Calculated properties

MgTi3V5O16 (space group P1) by r2SCAN+U -> electron density of states mass 3.0 m_e, effective density of conduction states at 300 K 1.3e+20 per cm³, distance to the next conduction band of its spin 0.20 eV, distance to the conduction bottom of the other spin 0.61 eV, hole mass 19 m_e, hole density of states mass 11 m_e
Sr2Zn3Al (space group Fmmm) by r2SCAN -> volume 26 Å³/atom